Simulation summary

r2SCANh gives Cu2BeSiTe4 [I-42m] a calculated bandgap energy of 0.87 eV.
HSE06 predicts that Mg4CdTe5 [R3m] has a calculated bandgap energy of 2.53 eV.